| compound | symmetry | functional | bandgap difference (lowest direct − fundamental, DD-r2SCANH) [eV] |
|---|---|---|---|
| Cd2Br3 | P-3m1 | DD-r2SCANH with spin-orbit coupling | 0.80 |
| CsTaO3 | Pbcm | DD-r2SCANH with spin-orbit coupling | 0.04 |